Computed values

* Na2NbOF5 in No. 8: DFT-r2SCAN energy offset between the first and second valence bands 0.08 eV
* C12H9BrCl3NO in No. 2: r2SCAN+rVV10 shifted to the HSE06 gap n∞ 1.80, high-frequency relative permittivity 3.23, n(589 nm) 1.84, long-wavelength birefringence 0.233, birefringence value (Δn) at λ = 589 nm 0.261, Abbe number 22
* K4Cu3CdF12 in No. 229: DFT-r2SCAN net spin moment 0.15 Bohr magnetons per atom
* RbSbBrF3 in No. 2: DFT-r2SCAN second-order elastic constant C44 7.9 GPa, second-order elastic constant C55 10.2 GPa, second-order elastic constant C66 10.8 GPa, second-order elastic constant C14 0.2 GPa, second-order elastic constant C15 -4.8 GPa, second-order elastic constant C16 -0.8 GPa
* Ba5Au2O8 in I4/mmm: r2SCAN shifted to the HSE06 gap photon energy hν at the 1 per micron onset of direct absorption 3.73 eV, calculated absorption onset energy minus bandgap 0.87 eV, photon energy hν at the 10 per micron onset of direct absorption 4.56 eV, direct absorption coefficient at 589 nm 0.00 per μm, ideal solar conversion efficiency of a 0.5 micron thick PV cell without phonon-assisted absorption 1.0 %
* RaCo2CmO5 in P4/mmm: r2SCAN+U minimum Co–O interatomic distance 1.99 Å, Cm–O nearest-neighbor distance 2.45 Å, minimum Ra–O interatomic distance 2.79 Å
* double perovskite Ba2YTaO6 in No. 225: r2SCAN + SOC valence-band spin splitting Δv 0.00 meV, k-linear spin-splitting coefficient of the valence band 0.00 eV Å, split-off gap in the conduction band 0.23 eV, conduction-band spin splitting 0.00 meV, conduction band spin splitting parameter αc 0.00 eV Å
* Ti5Nb5Si6 in Amm2: DFT-r2SCAN enthalpy of formation -0.73 eV per atom
* NiSeO3 in C2/m: r2SCAN+U+rVV10 hole DOS effective mass 9.1 m_0, effective density of states at the valence band edge at 300 K 6.9e+20 cm⁻³, VB1–VB2 splitting in the spin channel of the VBM 0.28 eV
* C17H10BrNO3 in No. 2: r2SCAN+rVV10 hole effective mass along [100] 2.4 m_0
* VMo2Mn5B2 in No. 127: DFT-r2SCAN mean atomic volume 11.3 Å3/atom
* La3Ru2Cu4 in No. 12: DFT-r2SCAN enthalpy of formation -0.12 eV per atom
* Sc2ZrCu3 in No. 123: DFT-r2SCAN resistivity–mean free path product along the worst axis 23.9 ×10⁻¹⁶ Ω m²
* C6H16Cl2N2Pd in No. 9: r2SCAN+rVV10 2p-projected electron count per N site in the occupied bands 3.2, N 2p-band center vs. VBM (occupied states) -5.23 eV, 1s-projected electron count per H site in the occupied bands 0.7, H 1s-band center vs. VBM (occupied states) -5.27 eV, 4d-projected electron count per Pd site in the occupied bands 8.8, Pd 4d-band center vs. VBM (occupied states) -1.27 eV
* ZnC8O4F4·4H2O in No. 2: DFT-HSE06 calculated min. direct gap 4.45 eV, calculated band gap with SOC 4.45 eV
* Gd3Ni7B2 in No. 194: DFT-r2SCAN 5d-projected electron count per Gd site in the occupied bands 2.4, mean energy of the filled gadolinium 5d states measured from the Fermi level -2.80 eV, 4f-projected electron count per Gd site in the occupied bands 7.1, mean energy of the filled gadolinium 4f states measured from the Fermi level -5.13 eV, 3d-projected electron count per Ni site in the occupied bands 8.8, mean energy of the filled nickel 3d states measured from the Fermi level -2.39 eV